Calculated properties

| Compound | Symmetry | System | Theory | Result |
|---|---|---|---|---|
| MoNb3 | Cmcm | - | MACE-MPA-0 (machine-learned potential) | formation energy -0.1 eV per atom |
| TlCu2InCl6 | R-3 | - | vdW-DF-cx | C33 22.02 GPa; C44 4.50 GPa; isotropic Poisson ratio (VRH) 0.440; longitudinal sound speed in the polycrystalline material 2.634 km/s; polycrystalline transverse sound velocity 0.863 km/s; θD^el 97.09 K |
| Fe2SnGe | Fm-3m | on the lattice of Fe2AlGe | r²SCAN | magnetization M 0.0 μB/atom |
| TiMnTe4 | P-3m1 | - | MN15-L | magnetization M 0.5 μB/atom |